{"formula": "InCuMg2Se4", "sg": "P1", "case": "P1-ordered, unlike-pair fraction 54%", "xc": "HSE", "remark": "doubtful: it includes the strain energy of another functional's geometry", "total energy minus that of the Cm configuration in which 46% of pairs are unlike [meV/atom]": 15.84}
{"formula": "PbMg3SrN4", "sg": "P1", "case": "Cm-ordered, unlike-pair fraction 36%", "xc": "RPA@r²SCAN", "remark": "doubtful: a label or description may not fit the structure that was computed", "total energy minus that of the Cm configuration in which 46% of pairs are unlike [meV/atom]": -0.134}